DFT results

- ordered W₀.₅Mo₀.₅SSe (P3m1), +2.4% equibiaxial strain in (0001), other strain components zero: SevenNet-l3i5+D3(BJ) (machine-learned potential) (remark: without LO-TO splitting) highest zone-center phonon 411 cm⁻¹
- TaLiO₃ (Cmcm), (100) in-plane biaxial strain of -2%: PET-OMAD-S (machine-learned potential) (remark: without LO-TO splitting) highest zone-center phonon 899 cm⁻¹
- TiCdCu₂Se₄ (I4̄2m): SevenNet-l3i5 (machine-learned potential) (remark: without LO-TO splitting) highest zone-center phonon 305 cm⁻¹
- ordered In₀.₅Al₀.₅P₀.₅As₀.₅ (Pmm2), +1.5% [100]/[001] shear strain: GGA-PBEsol (remark: without LO-TO splitting) highest zone-center phonon 399 cm⁻¹
- Ni₃FeMn₂ (Cmmm): MEAM (force field) (remark: doubtful: it relaxed to a cell whose proportions differ from the given one's by over 8%; without LO-TO splitting) highest zone-center phonon 280 cm⁻¹
- cubic Cu₂Te, under 3 GPa pressure: GGA-PBE (remark: without LO-TO splitting) highest zone-center phonon 123 cm⁻¹
- InBNSb (P3m1), +2.4% biaxial strain in the (0001) plane, other dimensions held: r²SCAN (remark: without LO-TO splitting) highest zone-center phonon 826 cm⁻¹
- ordered AlTe₀.₂₅Se₀.₅S₀.₂₅ (R3m): LDA (remark: without LO-TO splitting) highest zone-center phonon 462 cm⁻¹